CdMgGeSe4 [Pnma] by r2SCAN, of the electrons alone, at long wavelengths -> RI 2.622, optical anisotropy Δn 0.147